DFT results

r2SCAN run on complex of an O vacancy and 2 substitutional La (replacing 2 neighboring Hf) close to the amorphous HfO2/amorphous In2O3 interface, 0.0 Å into the a-HfO2 from interface 1 (remark: one site in one model; shallow levels aren't counted; the defect moves or rebonds away from this site) finished: stable charge with the Fermi level at the VBM of amorphous In2O3 = 2 e, stable charge with the Fermi level at the CBM of amorphous In2O3 = 0.00 e